Simulation summary

C40 vanadium disilicide(0001) (P6<sub>4</sub>22), 12.6-Å-thick slab by BLYP (remark: doubtful: it includes the strain energy of another functional's geometry) => surface energy 1.4 J/m²
ordered Mg<sub>0.5</sub>Zn<sub>0.5</sub>O(11-20) (P3m1), 8.2-Å-thick slab by DFT (PBEsol) => surface energy 1.2 J/m²
CoNiGe<sub>2</sub>(010) (Pmc2<sub>1</sub>), 17.8-Å-thick slab by DFT (PBEsol) (remark: doubtful: it includes the strain energy of another functional's geometry) => surface energy 2.0 J/m²
MnS<sub>2</sub> (manganese disulfide) (Pa-3), (001) face, 5.4-Å-thick slab by WC (remark: doubtful: it includes the strain energy of another functional's geometry) => surface energy 1.0 J/m²
TaPtAl2 (Pmc21), (010) surface, 17.0 Å film by DFT (PBEsol) => surface energy 2.5 J/m²
α-molybdenum disilicide(110) (I4/mmm), 13.5-Å-thick slab by DFT-LDA (remark: doubtful: it includes the strain energy of another functional's geometry) => surface energy 2.5 J/m²
FeB-type manganese monoboride(001), 4.1-Å-thick slab by DFT (PBEsol) (remark: doubtful) => surface energy 3.4 J/m²
γ-TiAl (P4/mmm), (110) surface, 14.0 Å film by WC (remark: doubtful: it includes the strain energy of another functional's geometry) => surface energy 1.8 J/m²
NiCuAl<sub>2</sub>(100) (Imm2), 4.1-Å-thick slab by PET-OMat-S (machine-learned potential) => surface energy 1.6 J/m²
PdAu(100) (P4/nmm), 5.7-Å-thick slab by DFT-LDA (remark: doubtful: it includes the strain energy of another functional's geometry) => surface energy 1.9 J/m²
rock-salt ZrC (Fm-3m), (001) surface, 4.7 Å film by DFT (PBEsol) (remark: doubtful: it includes the strain energy of another functional's geometry) => surface energy 1.9 J/m²; vs experiment: ZrC (Fm-3m): mean surface energy 0.9 J/m²
BaNi<sub>2</sub>As<sub>2</sub>(001) (C2/m), 11.7-Å-thick slab by DFT (PBEsol) => surface energy 0.8 J/m²